DFT results

sulfur at the coincidence-lattice interface of rhodium (111) with the titanium-terminated (111) face of TiN, one solute atom per 1.00 nm², matched at 16:13 surface cells, rotated by 13.9°, TiN strained by -0.4% and -0.4%; r2SCAN meta-GGA (remark: not checked against measurements; an idealized interface, with no sites tried inside the TiN); solute segregation energy to the lowest-energy site from a substitutional site in bulk Rh (negative if bound) -0.74 eV
silicon at the Σ9 (114)[1-10] symmetric tilt grain boundary in fcc rhodium, substituting on the most open Rh site, one solute atom per 1.23 nm²; r2SCAN meta-GGA (remark: this method missed its lab check); segregation energy ΔE_seg from a bulk Rh substitutional site (negative if bound) 0.12 eV
Mo at the Rh(111)/α-quartz SiO2(0001) coincidence interface with O-terminated SiO2, substituting for Rh 1.0 Å from the interface plane, one solute atom per 0.81 nm², matched at 13:4 surface cells, rotated by 13.9°, SiO2 strained by -1.5% and -1.5%; r2SCAN meta-GGA (remark: not checked against measurements; an idealized interface, with no sites tried inside the SiO2); segregation energy ΔE_seg from a bulk Rh substitutional site (negative if bound) -0.41 eV
Mn at the Rh(111)/3C-SiC(111) coincidence interface with Si-terminated SiC, one solute atom per 0.75 nm², matched at 4:3 surface cells, rotated by 30°, SiC strained by 0.7% and 0.7%; GGA-PBEsol (remark: not checked against measurements; an idealized interface, with no sites tried inside the SiC); solute segregation energy to the lowest-energy site from a substitutional site in bulk Rh (negative if bound) -0.01 eV
Ta at the Rh(111)/α-Al2O3(0001) coincidence interface with Al-terminated α-Al2O3, substituting on the most open Rh site, one solute atom per 0.75 nm², matched at 3:1 surface cells, rotated by 30°, Al2O3 strained by -2.2% and -2.2%; r2SCAN meta-GGA (remark: not checked against measurements; an idealized interface, with no sites tried inside the Al2O3; the cell's two interfaces act on each other across the thin layer; the host has moments that may be an artifact); segregation energy ΔE_seg from a bulk Rh substitutional site (negative if bound) -0.33 eV
F at the coincidence interface of Rh(111) with Ti(0001), most stable interstitial site, one solute atom per 1.00 nm², matched at 16:13 surface cells, rotated by 13.9°, Ti strained by 1.6% and 1.6%; r2SCAN meta-GGA (remark: not checked against measurements; an idealized interface, with no sites tried inside the Ti; a lower structure may exist); segregation energy ΔE_seg from a bulk Rh substitutional site (negative if bound) -4.48 eV
interfacial Al in the Rh(111)/Si3N4(0001) coincidence interface (beta polymorph of Si3N4), one solute atom per 1.56 nm², matched at 25:3 surface cells, rotated by 30°, Si3N4 strained by 2% and 2%; RPBE (remark: not checked against measurements; an idealized interface, with no sites tried inside the Si3N4); solute segregation energy to the lowest-energy site from a substitutional site in bulk Rh (negative if bound) -0.34 eV
interfacial P at coincident Rh(111)/w-AlN(000-1) (N-terminated), most stable interstitial site, one solute atom per 0.75 nm², matched at 4:3 surface cells, rotated by 30°, AlN strained by -0.1% and -0.1%; r2SCAN meta-GGA (remark: not checked against measurements; an idealized interface, with no sites tried inside the AlN); segregation energy ΔE_seg from a bulk Rh substitutional site (negative if bound) 0.21 eV